With PBEsol, we obtain for Sr2Mn2SnO8 (C2/m, #12) (remark: without LO-TO splitting) a highest-frequency Γ mode without LO–TO splitting of 661 cm-1.

With PBEsol, we obtain for the (100) surface of Bi2O2S (Pnnm) (7.6 Å film) a conduction band minimum below the vacuum level of 3.34 eV.

Calculations on the (010) surface plane of RuCrP2 (Pmc21, #26) (12.2 Å thick film) with vdW-DF3-opt1 yield a WF of 4.46 eV.

Calculations on the (110) surface plane of In3Se4 (C2/m, #12) (3.8 Å thick film) with SCAN+rVV10 (remark: doubtful: a missing or small moment may come from starting with too little spin, or none) yield a WF of 5.00 eV.

Calculations on a lead dopant on an indium site (Pb_In) in fluorite-type PtIn2 (1 out of 16) with LDA yield an electronic density of states near the Fermi level (within about 0.4 eV) of 0.434 states/eV per atom.

With r2SCAN+D3(BJ), we obtain for a neutral bromine vacancy defect (Vac_Br) in AcBr2I (Cmcm, #63) (periodic cell with 24 atoms) a total spin magnetic moment of the cell of 1 Bohr magnetons and a highest spin moment of any atom of 0.099 Bohr magnetons.

Calculations on Cs2ThI6 (P-3m1, #164) with PET-MAD-S 1.6+D3(BJ) (machine-learned potential) yield an arithmetic mean of the Voigt and Reuss shear moduli of 3.76 GPa, a Young's modulus E in the Hill approximation of 10.09 GPa, a stiffness matrix element C11 of 21.17 GPa, a stiffness matrix element C12 of 7.12 GPa, a stiffness matrix element C13 of 5.22 GPa and a stiffness matrix element C33 of 19.30 GPa.

Calculations on the (001) surface plane of Ta2MoO6 (P42/mnm, #136) (4.3 Å thick film) with r²SCAN yield a γ_surf of 2.33 J/m2.

With BLYP, we obtain for CdCu2O3 (P2/m) an atomic volume of 12.8 Å³ per atom.

With r2SCAN+SOC, we obtain for the (110) surface plane of TiTa4W5 (P4/mmm, #123) (4.5 Å thick film) (remark: doubtful: it includes the strain energy of another functional's geometry) a γ_surf of 3.01 J/m2.

Calculations on Po2S3O (Pn-3m, #224) with PBEsol (remark: doubtful: the cell and its end members may not have kept one structure) yield a ΔH_mix relative to PoO2 (Fm-3m) and PoS2 (Fm-3m) of 238.9 meV atom⁻¹.

With MACE-MPA-0 (machine-learned potential), we obtain for the (11-20) surface plane of MgCd3S3Se (P3m1, #156) (4.1 Å thick film) a γ_surf of 0.27 J/m2.